Relaxed structures from a DFT study of HCOO adsorbed on Mo(321) precovered with 3.6 N(CH3)2 per nm²

They can include metastable forms and reference structures, such as a clean host or a free molecule. Learned potentials proposed many of the starting structures, and made any amorphous part.

A slab (C9H25Mo66N4O2), relaxed in rev-vdW-DF2 with the first 30 atoms held:
106
Lattice="9.9571 0 0 -1.9914 11.1768 0 0 0 25" pbc="T T F"
Mo 0 0 6
Mo 7.966 1.863 6
Mo 5.974 3.726 6
Mo 3.983 5.588 6
Mo 1.991 7.451 6
Mo 0 9.314 6
Mo 2.987 0.532 6.841
Mo 0.996 2.395 6.841
Mo 8.961 4.258 6.841
Mo 6.97 6.121 6.841
Mo 4.978 7.983 6.841
Mo 2.987 9.846 6.841
Mo 5.974 1.065 7.683
Mo 3.983 2.927 7.683
Mo 1.991 4.79 7.683
Mo 0 6.653 7.683
Mo 7.966 8.516 7.683
Mo 5.974 10.379 7.683
Mo 8.961 1.597 8.525
Mo 6.97 3.46 8.525
Mo 4.978 5.322 8.525
Mo 2.987 7.185 8.525
Mo 0.996 9.048 8.525
Mo -0.996 10.911 8.525
Mo 3.983 0.266 9.366
Mo 1.991 2.129 9.366
Mo 0 3.992 9.366
Mo 7.966 5.854 9.366
Mo 5.974 7.717 9.366
Mo 3.983 9.58 9.366
Mo 6.98 0.807 10.218
Mo 4.999 2.67 10.217
Mo 2.999 4.53 10.226
Mo 1.013 6.396 10.226
Mo -0.965 8.267 10.202
Mo 6.985 10.13 10.215
Mo 0.023 1.32 11.022
Mo 8.01 3.174 11.071
Mo 6.007 5.028 11.053
Mo 4.006 6.894 11.062
Mo 2.034 8.778 11.086
Mo 0.043 10.636 11.086
Mo 6.972 7.452 11.793
Mo 4.989 0.024 11.897
Mo 2.98 1.874 11.87
Mo 0.988 3.743 11.908
Mo -0.993 5.629 11.865
Mo 4.99 9.327 11.9
Mo 7.945 9.783 12.702
Mo 7.966 0.511 12.777
Mo 6.002 2.351 12.779
Mo 3.951 4.187 12.79
Mo 1.971 6.074 12.804
Mo 0.002 7.944 12.782
Mo 6.988 4.862 13.442
Mo 4.982 6.685 13.423
Mo 0.972 1.116 13.484
Mo 8.978 3.039 13.461
Mo 2.993 8.593 13.476
Mo 1.065 10.441 13.537
Mo 6.014 8.944 14.241
Mo 4.135 1.567 14.339
Mo 7.98 7.173 14.278
Mo 1.99 3.436 14.399
Mo 0.019 5.342 14.488
Mo 4.1 10.902 14.457
O 1.774 0.071 15.196
C 1.613 1.344 15.671
H 2.903 6.069 15.781
O 2.731 2.123 15.911
H 6.674 2.533 15.886
H 8.713 0.365 15.973
N 5.29 0.931 16.043
N 5.369 9.913 16.004
N 1.354 4.642 16.051
N -1.081 6.466 16.064
H 0.358 8.024 16.172
H 0.871 1.394 16.48
H 7.485 4.909 16.452
H 3.984 8.394 16.545
C 6.001 2.08 16.63
C 2.441 5.484 16.587
H 2.081 10.504 16.718
C 6.375 10.76 16.666
C -0.394 7.536 16.81
H -0.172 3.399 16.85
H 5.281 2.851 16.971
C 7.922 5.783 16.957
C 4.82 8.958 16.983
H 7.254 10.162 16.978
C 4.563 0.23 17.113
H 3.218 4.847 17.055
C 0.712 3.964 17.184
H 7.097 6.461 17.247
H -1.11 8.309 17.154
H 5.597 8.235 17.302
H 2.058 6.173 17.363
H 6.591 1.764 17.512
H 7.943 0.059 17.571
H 3.791 0.884 17.554
H 1.422 3.27 17.671
H 0.102 7.124 17.709
H 0.394 4.698 17.943
H 8.416 5.447 17.887
H 4.464 9.476 17.892
H 3.269 11.117 17.917

A slab (C9H25Mo66N4O2), relaxed in rev-vdW-DF2 with the first 30 atoms held:
106
Lattice="9.9571 0 0 -1.9914 11.1768 0 0 0 25" pbc="T T F"
Mo 0 0 6
Mo 7.966 1.863 6
Mo 5.974 3.726 6
Mo 3.983 5.588 6
Mo 1.991 7.451 6
Mo 0 9.314 6
Mo 2.987 0.532 6.841
Mo 0.996 2.395 6.841
Mo 8.961 4.258 6.841
Mo 6.97 6.121 6.841
Mo 4.978 7.983 6.841
Mo 2.987 9.846 6.841
Mo 5.974 1.065 7.683
Mo 3.983 2.927 7.683
Mo 1.991 4.79 7.683
Mo 0 6.653 7.683
Mo 7.966 8.516 7.683
Mo 5.974 10.379 7.683
Mo 8.961 1.597 8.525
Mo 6.97 3.46 8.525
Mo 4.978 5.322 8.525
Mo 2.987 7.185 8.525
Mo 0.996 9.048 8.525
Mo -0.996 10.911 8.525
Mo 3.983 0.266 9.366
Mo 1.991 2.129 9.366
Mo 0 3.992 9.366
Mo 7.966 5.854 9.366
Mo 5.974 7.717 9.366
Mo 3.983 9.58 9.366
Mo 6.986 0.8 10.229
Mo 5.003 2.67 10.206
Mo 3.005 4.535 10.218
Mo 1.014 6.39 10.22
Mo -0.979 8.265 10.213
Mo 6.988 10.123 10.21
Mo 0.033 1.303 11.066
Mo 8.011 3.168 11.066
Mo 6.014 5.036 11.058
Mo 4.025 6.9 11.064
Mo 2.034 8.783 11.08
Mo 0.031 10.609 11.065
Mo 2.989 1.844 11.824
Mo 6.977 7.469 11.839
Mo 4.974 0.035 11.882
Mo 1.011 3.739 11.911
Mo -0.987 5.594 11.874
Mo 4.992 9.345 11.906
Mo 0.053 7.867 12.738
Mo 7.929 0.515 12.799
Mo 5.96 2.362 12.766
Mo 3.98 4.2 12.759
Mo 2.013 6.08 12.787
Mo 7.973 9.81 12.791
Mo 7.003 4.832 13.446
Mo 0.999 1.124 13.46
Mo 8.946 3.001 13.463
Mo 5.017 6.715 13.451
Mo 3.004 8.575 13.45
Mo 0.983 10.379 13.595
Mo 3.998 1.605 14.295
Mo 2.003 3.381 14.269
Mo 8.079 7.191 14.277
Mo 5.886 9.04 14.292
Mo -0.028 5.301 14.474
Mo 3.989 10.927 14.465
O 7.939 9.304 14.975
C -1.025 10.337 14.994
O 0.173 9.931 15.432
H 0.544 0.046 15.545
H 6.647 2.555 15.804
H 2.8 5.904 15.92
N 5.139 1.076 16.019
N 1.309 4.394 16.002
N -1.105 6.32 16.077
N 5.042 9.851 16.068
H 8.387 0.284 16.328
H 7.307 4.872 16.255
H 3.606 8.306 16.311
H 0.445 7.733 16.411
C 5.937 2.194 16.561
H -0.16 2.976 16.585
C 2.354 5.212 16.649
H 1.759 10.818 16.765
H 5.284 3.039 16.857
C 7.841 5.608 16.875
C 4.339 8.868 16.909
C 5.94 10.649 16.916
C 0.681 3.537 17.019
H 3.159 4.564 17.049
C -0.368 7.24 16.958
C 4.327 0.508 17.109
H 7.097 6.317 17.288
H -1.038 8.031 17.348
H 5.054 8.143 17.346
H 6.749 10.019 17.335
H 1.412 2.808 17.424
H 3.615 1.263 17.5
H 6.495 1.872 17.461
H 1.939 5.791 17.494
H 8.309 5.077 17.726
H 3.811 9.364 17.744
H 0.043 6.694 17.826
H 5.388 11.094 17.763
H 0.31 4.141 17.868
H 4.975 0.208 17.954

A slab (C9H25Mo66N4O2), relaxed in rev-vdW-DF2 with the first 30 atoms held:
106
Lattice="9.9571 0 0 -1.9914 11.1768 0 0 0 25" pbc="T T F"
Mo 0 0 6
Mo 7.966 1.863 6
Mo 5.974 3.726 6
Mo 3.983 5.588 6
Mo 1.991 7.451 6
Mo 0 9.314 6
Mo 2.987 0.532 6.841
Mo 0.996 2.395 6.841
Mo 8.961 4.258 6.841
Mo 6.97 6.121 6.841
Mo 4.978 7.983 6.841
Mo 2.987 9.846 6.841
Mo 5.974 1.065 7.683
Mo 3.983 2.927 7.683
Mo 1.991 4.79 7.683
Mo 0 6.653 7.683
Mo 7.966 8.516 7.683
Mo 5.974 10.379 7.683
Mo 8.961 1.597 8.525
Mo 6.97 3.46 8.525
Mo 4.978 5.322 8.525
Mo 2.987 7.185 8.525
Mo 0.996 9.048 8.525
Mo -0.996 10.911 8.525
Mo 3.983 0.266 9.366
Mo 1.991 2.129 9.366
Mo 0 3.992 9.366
Mo 7.966 5.854 9.366
Mo 5.974 7.717 9.366
Mo 3.983 9.58 9.366
Mo 6.985 0.802 10.222
Mo 4.994 2.665 10.224
Mo 3.015 4.54 10.205
Mo 1.012 6.408 10.217
Mo -0.98 8.257 10.223
Mo 6.989 10.12 10.224
Mo 2.021 8.766 11.047
Mo 0.036 1.3 11.054
Mo 7.995 3.163 11.054
Mo 6.017 5.042 11.071
Mo 4.019 6.912 11.069
Mo 0.046 10.621 11.072
Mo 0.997 3.737 11.798
Mo 4.981 0.013 11.918
Mo 2.985 1.894 11.867
Mo -0.984 5.604 11.9
Mo 6.976 7.481 11.894
Mo 4.972 9.331 11.859
Mo 1.994 6.072 12.741
Mo 7.938 0.462 12.794
Mo 5.951 2.356 12.787
Mo 3.98 4.21 12.77
Mo -0.021 7.949 12.795
Mo 7.962 9.792 12.781
Mo 1.011 1.119 13.435
Mo 8.96 2.962 13.42
Mo 6.965 4.842 13.451
Mo 5.037 6.707 13.46
Mo 2.99 8.546 13.503
Mo 1.007 10.477 13.464
Mo 1.988 3.451 14.271
Mo 0.008 5.225 14.25
Mo 6.008 8.972 14.37
Mo 4.002 10.903 14.36
Mo 3.983 1.611 14.471
Mo 8.034 7.176 14.457
H 6.913 2.337 15.73
O 2.863 8.185 15.711
H -1.338 10.06 15.729
N 5.347 0.935 16.02
N -0.804 6.056 16.023
N 7.282 8.439 16.038
N 2.894 2.734 16.052
O 4.606 9.578 16.083
H 4.362 4.261 16.165
H 0.617 7.615 16.231
H 7.671 4.564 16.326
H 1.461 1.213 16.435
C 6.427 1.789 16.549
C 3.725 8.696 16.452
C 8.038 9.601 16.543
C 3.586 3.801 16.795
C 0.156 6.821 16.831
H 1.862 10.829 16.825
C 1.911 2.083 16.937
C 8.502 5.039 16.868
H 6.069 6.902 16.863
H 7.346 10.363 16.957
H 7.188 1.165 17.059
H 2.879 4.596 17.106
C 4.678 0.301 17.162
H 1.097 2.784 17.207
H -0.737 4.246 17.156
H 0.968 6.164 17.202
C 6.665 7.768 17.189
H 6.035 2.514 17.287
H -1.228 9.296 17.352
H 3.756 8.393 17.515
H 4.052 3.397 17.714
H -0.337 7.268 17.716
H 6.017 8.469 17.745
H 4.272 1.066 17.843
H 8.11 5.482 17.802
H 3.404 10.877 17.75
H 2.379 1.746 17.881
H 7.44 7.421 17.892

A slab (C9H25Mo66N4O2), relaxed in rev-vdW-DF2 with the first 30 atoms held:
106
Lattice="9.9571 0 0 -1.9914 11.1768 0 0 0 25" pbc="T T F"
Mo 0 0 6
Mo 7.966 1.863 6
Mo 5.974 3.726 6
Mo 3.983 5.588 6
Mo 1.991 7.451 6
Mo 0 9.314 6
Mo 2.987 0.532 6.841
Mo 0.996 2.395 6.841
Mo 8.961 4.258 6.841
Mo 6.97 6.121 6.841
Mo 4.978 7.983 6.841
Mo 2.987 9.846 6.841
Mo 5.974 1.065 7.683
Mo 3.983 2.927 7.683
Mo 1.991 4.79 7.683
Mo 0 6.653 7.683
Mo 7.966 8.516 7.683
Mo 5.974 10.379 7.683
Mo 8.961 1.597 8.525
Mo 6.97 3.46 8.525
Mo 4.978 5.322 8.525
Mo 2.987 7.185 8.525
Mo 0.996 9.048 8.525
Mo -0.996 10.911 8.525
Mo 3.983 0.266 9.366
Mo 1.991 2.129 9.366
Mo 0 3.992 9.366
Mo 7.966 5.854 9.366
Mo 5.974 7.717 9.366
Mo 3.983 9.58 9.366
Mo 6.985 0.814 10.223
Mo 4.993 2.664 10.223
Mo 3.012 4.534 10.203
Mo 1.01 6.395 10.214
Mo -0.983 8.255 10.228
Mo 6.992 10.127 10.211
Mo 8 3.175 11.048
Mo 4.019 6.895 11.048
Mo 0.032 1.318 11.085
Mo 6.028 5.03 11.065
Mo 2.02 8.762 11.052
Mo 0.03 10.644 11.083
Mo 1.004 3.709 11.839
Mo 4.979 9.325 11.812
Mo 4.984 0.019 11.908
Mo 2.998 1.892 11.889
Mo -0.974 5.591 11.915
Mo 6.973 7.479 11.876
Mo 7.946 0.471 12.735
Mo 5.955 2.36 12.795
Mo 3.989 4.221 12.763
Mo 1.99 6.068 12.75
Mo -0.018 7.957 12.789
Mo 7.953 9.79 12.78
Mo 4.996 6.715 13.429
Mo 2.986 8.562 13.43
Mo 0.984 10.443 13.446
Mo 8.97 2.985 13.534
Mo 6.979 4.872 13.455
Mo 1.031 1.087 13.561
Mo 2.112 3.496 14.311
Mo 0.052 5.282 14.268
Mo 5.976 9.018 14.301
Mo 3.967 10.807 14.27
Mo 4.054 1.634 14.456
Mo 7.958 7.154 14.468
O 0.404 0.876 15.605
O 8.745 2.442 15.609
H 4.77 4.504 15.68
H 0.797 7.881 15.886
N 5.084 0.469 16.024
N 3.316 2.997 16.022
N -0.628 6.316 15.99
N 6.853 8.188 16.061
C 9.439 1.541 16.165
H 1.544 10.202 16.236
H 6.553 1.97 16.322
H 5.418 6.649 16.326
H -1.652 9.722 16.298
C 4.152 4.114 16.502
H 7.941 4.817 16.587
C 0.38 7.183 16.626
C 2.327 10.689 16.841
C 6.01 1.206 16.893
H 2.09 1.507 16.911
H 3.522 4.939 16.89
C 5.914 7.437 16.91
C 7.546 9.189 16.886
C 8.749 5.43 17.012
H 1.211 6.573 17.033
H 9.232 1.324 17.231
C 2.594 2.442 17.177
H 2.989 9.896 17.242
H 6.751 0.514 17.343
H 4.815 3.78 17.324
H 5.133 8.107 17.32
H 6.828 9.934 17.285
H -0.437 4.745 17.418
H -0.06 7.756 17.463
H 1.834 3.159 17.552
H 3.838 0.018 17.698
H 5.468 1.691 17.727
H 6.438 6.968 17.764
H 8.03 8.705 17.756
H 8.35 6.019 17.859
H 3.294 2.249 18.011

A slab (C9H25Mo66N4O2), relaxed in rev-vdW-DF2 with the first 30 atoms held:
106
Lattice="9.9571 0 0 -1.9914 11.1768 0 0 0 25" pbc="T T F"
Mo 0 0 6
Mo 7.966 1.863 6
Mo 5.974 3.726 6
Mo 3.983 5.588 6
Mo 1.991 7.451 6
Mo 0 9.314 6
Mo 2.987 0.532 6.841
Mo 0.996 2.395 6.841
Mo 8.961 4.258 6.841
Mo 6.97 6.121 6.841
Mo 4.978 7.983 6.841
Mo 2.987 9.846 6.841
Mo 5.974 1.065 7.683
Mo 3.983 2.927 7.683
Mo 1.991 4.79 7.683
Mo 0 6.653 7.683
Mo 7.966 8.516 7.683
Mo 5.974 10.379 7.683
Mo 8.961 1.597 8.525
Mo 6.97 3.46 8.525
Mo 4.978 5.322 8.525
Mo 2.987 7.185 8.525
Mo 0.996 9.048 8.525
Mo -0.996 10.911 8.525
Mo 3.983 0.266 9.366
Mo 1.991 2.129 9.366
Mo 0 3.992 9.366
Mo 7.966 5.854 9.366
Mo 5.974 7.717 9.366
Mo 3.983 9.58 9.366
Mo 6.991 0.807 10.208
Mo 4.996 2.675 10.21
Mo 2.999 4.532 10.208
Mo 1.017 6.39 10.204
Mo -0.981 8.253 10.233
Mo 6.983 10.118 10.222
Mo 0.037 1.317 11.074
Mo 8.008 3.155 11.06
Mo 6.019 5.043 11.059
Mo 4.027 6.896 11.081
Mo 2.024 8.757 11.06
Mo 0.029 10.618 11.053
Mo 4.977 0.014 11.808
Mo 2.998 1.863 11.887
Mo 0.991 3.762 11.919
Mo -0.961 5.572 11.879
Mo 6.975 7.472 11.912
Mo 4.976 9.325 11.889
Mo 3.988 4.172 12.744
Mo -0.026 7.945 12.748
Mo 7.97 0.476 12.779
Mo 5.976 2.328 12.755
Mo 1.982 6.09 12.755
Mo 7.938 9.827 12.803
Mo 6.96 4.857 13.419
Mo 0.993 10.425 13.442
Mo 1.001 1.103 13.451
Mo 4.957 6.666 13.506
Mo 2.983 8.634 13.479
Mo 8.999 2.901 13.556
Mo 4.01 1.537 14.281
Mo 7.973 7.141 14.28
Mo 3.978 10.883 14.301
Mo 2.15 3.511 14.361
Mo -0.085 5.275 14.45
Mo 5.967 9.031 14.462
O 2.924 6.801 14.646
C 1.709 6.363 15.221
N 8.856 3.681 15.599
H 6.86 4.524 15.594
O 1.662 5.12 15.79
H 1.323 7.167 15.875
H -1.202 9.739 15.884
N 3.312 2.563 16.013
H 4.62 4.226 15.994
N 7.313 8.185 16.002
N 4.91 10.116 16.061
H 8.304 0.512 16.153
H 0.669 2.691 16.198
C 7.547 3.907 16.218
H 7.039 2.947 16.417
H 2.09 0.9 16.53
H 3.602 8.492 16.477
C -0.266 3.059 16.639
H 5.904 6.725 16.639
C 8.328 9.053 16.629
C 4.134 3.557 16.718
C 7.582 0.004 16.809
C 2.737 1.647 17.013
C 4.003 9.39 16.968
H 9.176 2.196 17.096
C 6.709 7.35 17.051
H -0.809 8.44 17.054
H 6.856 0.752 17.188
H 7.645 4.465 17.171
H 4.911 3.055 17.327
H 3.15 10.03 17.268
H -0.019 3.783 17.44
H 3.505 4.168 17.393
H 7.472 6.689 17.506
H 7.888 9.64 17.457
H 3.544 1.113 17.551
H 6.124 10.768 17.687
H 2.146 2.202 17.769
H 6.294 7.976 17.862
H 4.531 9.085 17.89

A slab (C8H24Mo66N4), relaxed in rev-vdW-DF2 with the first 30 atoms held:
102
Lattice="9.9571 0 0 -1.9914 11.1768 0 0 0 25" pbc="T T F"
Mo 0 0 6
Mo 7.966 1.863 6
Mo 5.974 3.726 6
Mo 3.983 5.588 6
Mo 1.991 7.451 6
Mo 0 9.314 6
Mo 2.987 0.532 6.841
Mo 0.996 2.395 6.841
Mo 8.961 4.258 6.841
Mo 6.97 6.121 6.841
Mo 4.978 7.983 6.841
Mo 2.987 9.846 6.841
Mo 5.974 1.065 7.683
Mo 3.983 2.927 7.683
Mo 1.991 4.79 7.683
Mo 0 6.653 7.683
Mo 7.966 8.516 7.683
Mo 5.974 10.379 7.683
Mo 8.961 1.597 8.525
Mo 6.97 3.46 8.525
Mo 4.978 5.322 8.525
Mo 2.987 7.185 8.525
Mo 0.996 9.048 8.525
Mo -0.996 10.911 8.525
Mo 3.983 0.266 9.366
Mo 1.991 2.129 9.366
Mo 0 3.992 9.366
Mo 7.966 5.854 9.366
Mo 5.974 7.717 9.366
Mo 3.983 9.58 9.366
Mo 6.984 0.804 10.226
Mo 5.001 2.671 10.211
Mo 3.002 4.54 10.219
Mo 1.01 6.392 10.226
Mo -0.973 8.26 10.211
Mo 6.984 10.128 10.219
Mo 0.032 1.31 11.064
Mo 8.008 3.173 11.076
Mo 6.008 5.03 11.06
Mo 4.015 6.898 11.064
Mo 2.034 8.761 11.076
Mo 0.034 10.619 11.06
Mo 2.987 1.876 11.814
Mo 6.97 7.465 11.814
Mo 4.977 0.029 11.885
Mo 1.006 3.746 11.914
Mo -0.998 5.617 11.885
Mo 4.988 9.334 11.914
Mo 7.943 0.502 12.805
Mo 5.969 2.341 12.783
Mo 3.975 4.201 12.765
Mo 1.968 6.09 12.805
Mo -0.006 7.93 12.783
Mo 7.958 9.789 12.765
Mo 0.998 1.111 13.441
Mo 6.989 4.848 13.45
Mo 4.981 6.699 13.441
Mo 1.015 10.437 13.45
Mo 8.951 3 13.467
Mo 2.977 8.588 13.467
Mo 3.995 1.574 14.303
Mo 1.999 3.376 14.271
Mo 7.978 7.163 14.303
Mo 5.982 8.964 14.27
Mo 0.006 5.308 14.475
Mo 3.989 10.896 14.475
H 8.667 0.327 16.029
H 6.468 2.428 16.047
N 1.267 4.341 16.011
H 2.69 5.915 16.031
H 0.494 8.018 16.045
N 5.251 9.931 16.011
N 5.003 0.892 16.053
N -0.97 6.482 16.053
H -0.167 2.849 16.497
H 3.817 8.44 16.499
H 7.635 4.928 16.571
H 1.659 10.515 16.569
C 5.726 1.986 16.729
C 2.251 5.179 16.72
C -0.246 7.576 16.728
C 6.236 10.768 16.718
C 4.121 0.222 17.024
C 0.635 3.428 16.979
C 8.106 5.813 17.026
H -0.943 8.375 17.049
C 4.619 9.019 16.98
H 5.029 2.785 17.051
H 3.071 4.553 17.126
H 7.056 10.143 17.125
H 3.319 0.903 17.368
H 1.379 2.715 17.385
H 7.304 6.494 17.369
H 5.364 8.305 17.386
H 7.757 0.121 17.567
H 6.241 1.609 17.633
H 1.779 5.707 17.569
H 0.269 7.2 17.632
H 0.21 3.989 17.832
H 4.196 9.58 17.833
H 8.678 5.496 17.918
H 2.701 11.081 17.917
